Calculated properties

| Compound | Space group | System | Method | σ$_{true}$ (tension, ε = 12.5%) [GPa] | σ$_{true}$ (tension, ε = 13.8%) [GPa] | σ$_{true}$ (tension, ε = 15%) [GPa] |
|---|---|---|---|---|---|---|
| W | Im-3m | ordered alloy with Os on 1 of 16 W sites, neutral W15Os cell of symmetry Pm-3m, in tension along [100], other stresses relaxed | PBEsol | 26.0 | 25.4 | 24.2 |